Crystal	Space group	Theory	Result
LiHC2O2	P-1	r²SCAN	electrons per atom (filled shells, H 1s) 0.7; band centre from the valence band top (filled shells, H 1s) -4.99 eV; electrons per atom (filled shells, C 2p) 2.4; band centre from the valence band top (filled shells, C 2p) -4.57 eV; electrons per atom (filled shells, O 2p) 4.8; band centre from the valence band top (filled shells, O 2p) -2.49 eV
Ga2 Mg1 Sc1	Cmcm	r²SCAN	electrons per atom (filled shells, Sc 3d) 1.9; band centre from the Fermi level (filled shells, Sc 3d) -1.56 eV; electrons per atom (filled shells, Ga 4s) 1.2; band centre from the Fermi level (filled shells, Ga 4s) -6.50 eV; electrons per atom (filled shells, Ga 4p) 2.8; band centre from the Fermi level (filled shells, Ga 4p) -2.60 eV
Cu2 Ni1 Pd1	P4/mmm	r²SCAN	electrons per atom (filled shells, Ni 3d) 8.9; band centre from the Fermi level (filled shells, Ni 3d) -1.53 eV; electrons per atom (filled shells, Pd 4d) 9.5; band centre from the Fermi level (filled shells, Pd 4d) -3.23 eV; electrons per atom (filled shells, Cu 3d) 9.8; band centre from the Fermi level (filled shells, Cu 3d) -2.67 eV
Cr1 Ni2 Rh1	P4/mmm	r²SCAN	electrons per atom (filled shells, Cr 3d) 5.0; band centre from the Fermi level (filled shells, Cr 3d) -2.48 eV; electrons per atom (filled shells, Ni 3d) 8.8; band centre from the Fermi level (filled shells, Ni 3d) -2.17 eV; electrons per atom (filled shells, Rh 4d) 8.3; band centre from the Fermi level (filled shells, Rh 4d) -3.20 eV
Fe2 Ge2 Np1	C2/m	r²SCAN	electrons per atom (filled shells, Np 6d) 2.6; band centre from the Fermi level (filled shells, Np 6d) -3.12 eV; electrons per atom (filled shells, Np 5f) 4.1; band centre from the Fermi level (filled shells, Np 5f) -0.97 eV; electrons per atom (filled shells, Fe 3d) 6.7; band centre from the Fermi level (filled shells, Fe 3d) -2.82 eV
La4 Pt1 Sn1	P2_1/m	r²SCAN	electrons per atom (filled shells, La 5d) 2.1; band centre from the Fermi level (filled shells, La 5d) -1.63 eV; electrons per atom (filled shells, La 4f) 0.1; band centre from the Fermi level (filled shells, La 4f) -1.62 eV; electrons per atom (filled shells, Pt 5d) 8.8; band centre from the Fermi level (filled shells, Pt 5d) -3.75 eV
O31 Sr16 Ti8	P-1	r²SCAN+U	electrons per atom (filled shells, Ti 3d) 2.0; band centre from the Fermi level (filled shells, Ti 3d) -5.81 eV; electrons per atom (filled shells, O 2p) 5.2; band centre from the Fermi level (filled shells, O 2p) -4.83 eV
Cl6 Cu1 K1 Mn1	C2	r²SCAN+U+rVV10	electrons per atom (filled shells, Cl 3p) 5.5; band centre from the valence band top (filled shells, Cl 3p) -1.93 eV
Na2Ru(NO)(NO2)4(OH)·2H2O	C2/m	r²SCAN	electrons per atom (filled shells, O 2p) 4.5; band centre from the valence band top (filled shells, O 2p) -3.72 eV
PtCuIn	P4/nmm	r²SCAN	electrons per atom (filled shells, Pt 5d) 9.1; band centre from the Fermi level (filled shells, Pt 5d) -3.44 eV; electrons per atom (filled shells, Cu 3d) 9.8; band centre from the Fermi level (filled shells, Cu 3d) -2.79 eV; electrons per atom (filled shells, In 5s) 1.2; band centre from the Fermi level (filled shells, In 5s) -6.09 eV
Pd2 Sn3 Y3	P-62m	r²SCAN	electrons per atom (filled shells, Sn 5p) 2.8; band centre from the Fermi level (filled shells, Sn 5p) -2.60 eV
As1 Cd1 Na1 O4	Pnma	r²SCAN	electrons per atom (filled shells, O 2p) 5.1; band centre from the valence band top (filled shells, O 2p) -2.16 eV